We ran GGA-PBE on the (11-20) surface of RuPdSi4 (R-3m) (6.0 Å film) and found that its near-Fermi-level density of states (DOS, window half-width ≈ 0.2 eV) is 0.457 states/eV per atom.